First-principles data

Task: estimate the a mean-field microkinetic model on rev-vdW-DF2 (worse than guessing on published processes) result for thermal ALD of Mo on Mo(110) from MoF6, then Zn(C2H5)2 (doses: 10 Pa for 2 s then 100 Pa for 10 s, with 5 s purges) (remark: this model missed its lab check; no growth of Mo, with solid C favoured; that may be false, as this functional puts deposition too far uphill).
Answer: net GPC (Mo, 100 °C) 0.00 atoms/nm², net GPC (Mo, 200 °C) 0.00 atoms/nm², net GPC (Mo, 300 °C) 0.00 atoms/nm² and net GPC (Mo, 400 °C) 0.00 atoms/nm²